Simulation summary

formula; space group; system; functional; remark; surface energy γ [J/m2]
indium(I) iodide; #63; (001) slab, 7.0 Å thick film; PBE; doubtful: it includes the strain energy of another functional's geometry; 0.1
InPd2Sb; #31; (100) slab, 3.9 Å thick film; PET-OMat-S (machine-learned potential); -; 0.7